Calculated properties

Within HISS, gold replacing hafnium (Au_Hf) in baddeleyite-type hafnium dioxide (spin magnetic moments of 0 and 1 μB in charge states -1 and -2, respectively) (remark: the host also self-traps holes; such values missed their lab check) is found to have a luminescence band width at 0 K for capture of a hole by the defect with charge -2 of 0.59 eV.

Within PBEsol + a Boltzmann size-effect model, face-centered cubic elemental silver (orientation-averaged, single crystal, diffuse surface scattering (p = 0)) is found to have a ρ_film (5 nm, 295 K) of 8.22 μΩ cm, a ρ_film (10 nm, 295 K) of 5.23 μΩ cm, a ρ_film (20 nm, 295 K) of 3.54 μΩ cm and a ρ_film (50 nm, 295 K) of 2.39 μΩ cm.